{"compound": "As5 Ga8 N3", "space_group": "I4/mmm", "method": "PET-OMat-S (machine-learned potential)", "remark": "doubtful: the cell and its end members may not have kept one structure", "energy of mixing ΔE_mix (reference states: GaN and GaAs, both in space group Fm-3m) [meV atom⁻¹]": 372.2}